SnSi5C4Ge2 (space group Pm, #6), point defect V_Si⁰ (site 2 of 5), 24-atom cell, from the pure elements
functional: LDA
remark: doubtful: it includes the strain energy of another functional's geometry
energy of formation: 0.52 eV

Cd4ZnSe2Te3 (space group Imm2, #44), point defect V_Cd⁰ (site 4 of 4), 30-atom cell, from the pure elements
functional: r2SCAN
energy of formation: 3.20 eV

Hf3ZrRh2 (space group P4/mmm), neutral Rh vacancy, 24-atom cell, from the pure elements
functional: r2SCAN+SOC
remark: doubtful: it includes the strain energy of another functional's geometry
energy of formation: 2.71 eV

Ir2Rh9Pt (space group P4/mmm, #123), point defect V_Rh⁰ (site 4 of 4), 48-atom cell, from the pure elements
functional: r2SCAN+SOC
remark: doubtful: it includes the strain energy of another functional's geometry
energy of formation: 1.60 eV

TaPt4 (space group C2/m, #12), point defect V_Ta⁰, 30-atom cell, Pt-rich
functional: PBEsol
remark: doubtful: it relaxed to a cell whose proportions differ from the given one's by over 8%
energy of formation: 1.76 eV

MgYSn2 (space group P4/mmm, #123), point defect V_Mg⁰, 32-atom cell, from the pure elements
functional: MACE-MPA-0 (machine-learned potential)
energy of formation: 0.52 eV

LiTl2FeF6 (space group Fm-3m, #225), point defect He_i⁰, 30-atom cell, from the pure elements
functional: HSE06
energy of formation: 1.03 eV

ZnTa2N4 (space group Fd-3m), neutral Zn vacancy, 28-atom cell, from the pure elements
functional: PBEsol
energy of formation: 4.61 eV

Sr2Pt3AuSi4 (space group P-4m2, #115), point defect V_Au⁰, 40-atom cell, from the pure elements
functional: r2SCAN+SOC
remark: doubtful: it includes the strain energy of another functional's geometry
energy of formation: 1.11 eV

LaTa2Ir2 (space group I4/mmm, #139), point defect La_Ta⁰, 25-atom cell, from the pure elements
functional: r2SCAN
energy of formation: 1.17 eV

CaMgCu (space group P31m, #157), point defect Ca_i⁰, 27-atom cell, from the pure elements
functional: MS1
remark: doubtful: it includes the strain energy of another functional's geometry
energy of formation: 2.79 eV

Ge7SSe2Te4 (space group Cm, #8), point defect Ge_Se⁰ (3-fold site), 42-atom cell, from the pure elements
functional: HSE06
remark: doubtful: it includes the strain energy of another functional's geometry
energy of formation: 1.71 eV

Pt2PdSi4 (space group R-3m), neutral N interstitial, 28-atom cell, from the pure elements
functional: r2SCAN
energy of formation: 0.83 eV

ScZn3AlO6 (space group R3m), neutral O vacancy (site 2 of 6), 33-atom cell, from the pure elements
functional: r2SCAN
energy of formation: 4.18 eV

Nb2Fe (space group I4/mmm, #139), point defect V_Fe⁰, 27-atom cell, Nb-rich
functional: r2SCAN
remark: doubtful
energy of formation: 1.98 eV

In3AlP2Sb2 (space group Amm2, #38), point defect P_Sb⁰ (next to 4 In), 32-atom cell, from the pure elements
functional: PBEsol
energy of formation: -0.59 eV